Simulation summary

HSE06 gives the Si3≡C• center with its central C replaced by B near the polar-face 4H-SiC/SiO2 interface (0.9 Å from the SiO2/4H-SiC(000-1) C-face interface (interface 2), on the 4H-SiC side) (remark: one site in one model; one charge is only metastable; this method missed its lab check) a -1/-2 CTL referenced to the 4H-SiC VBM of 3.82 eV.